Calculated properties

Compound; Space group; System; expt.; Theory; Result
Al1 Fe3 In2 O9; Cmcm; -; -; PBE+U; volume 11.5 Å^3/atom
HfTiN; Cmmm; +3% biaxial strain in the (001) plane, other dimensions held; -; LAK; DOS near EF (about ±0.2 eV) 0.433 states/eV per atom
MgGeSb2; Pna21; -; -; PET-OMat-S (machine-learned potential); formation enthalpy -0.06 eV per atom
Ti3ReS5Se3; P3m1; on the lattice of Mo3ReS5Se3; -; optB88-vdW; magnetization M 0.00 μ_B/atom
Hf1 O6 Sr2 Zr1; P2₁/c; +2.4% biaxial strain in (001), no Poisson relaxation; -; GGA-PBE; calculated direct band gap 3.638 eV
Mn2 O1 Te1; Pmm2; -; -; GGA-PBEsol; formation enthalpy -0.71 eV per atom
Al1 Mo1 Ni2; Fm-3m; -; -; GGA-PBEsol; calculated band-gap energy 0.00 eV
Cu2 O2 Sr1; I4₁/amd; -; band gap 3.3 eV (tetragonal, direct); LDA; calculated direct band gap 1.694 eV
B1 N2 Sb1; P-3m1; -; -; LDA; formation enthalpy 0.15 eV per atom
Ba₂YCu₄O₈ (Y124); -; -; -; r²SCAN; DOS near EF (about ±0.4 eV) 0.222 states/eV per atom
In2 Ni3 Pd1; P-6m2; -; -; GGA-PBE; formation enthalpy -0.07 eV per atom
Cl4 Ge3 P4 Zn3; Imm2; -; -; GGA-PBE; volume 22.5 Å^3/atom
N1 Sc1; Fm-3m; in the unit cell of InN; unstrained N1 Sc1 (rock-salt, Fm-3m): smallest direct gap 2.1 eV; HSE06; calculated direct band gap 2.189 eV
cubic SrF₂; -; -; a = 5.78 Å, density 4.28 g/cm³ (CaF2 type, powder, 301 K, X-ray diffraction); GGA-PBEsol; "unit-cell parameter a 5.758 Å; density 4.371 g/cm3; mean NN distance 2.493 Å; shortest F–X distance (X in the first shell) 2.493 Å; longest center-to-vertex distance in the F coordination polyhedron 2.493 Å"
B2 Co1 Ni2 Pt1; Fmm2; in the unit cell of MnCoNi₂B₂; -; GGA-PBEsol; "mean NN distance 2.092 Å; mean bond length between the Pt site and its 15 nearest neighbours 2.455 Å"
delta′-Ti2N; I41/amd; +1.5% biaxial strain in the (001) plane, other dimensions held; -; GGA-PBE; "DOS near EF (about ±0.2 eV) 0.471 states/eV per atom; E_strained − E_unstrained 8.209 meV atom⁻¹; average in-plane normal stress (+ tensile, − compressive) 6.763 GPa"